Calculated properties

compound	case	theory	remark	O 1s core-level shift (CLS) from the mean O binding energy in the pristine film [eV]
a-InGaZnO4	O atom (of a hydroxyl; neighbours Zn at 2.04 Å (which has 4 O), In at 2.29 Å (6 O), In at 2.45 Å (6 O); H at 0.986 Å; 0.99 Å from the defect) at interstitial H (charge -1; as a hydroxyl; nearest metals Zn at 2.4 Å, Ga at 2.7 Å, In at 2.8 Å, In at 2.9 Å and Zn at 3.3 Å)	HSE06 ΔSCF on r2SCAN geometries	a learned potential made the glass; metals trap two of the electrons, and in HSE06 such forms are almost never as stable as charge +1; includes a lasting rearrangement of the glass; without the cell's charged background, about 0.2 eV higher per unit of positive charge	0.78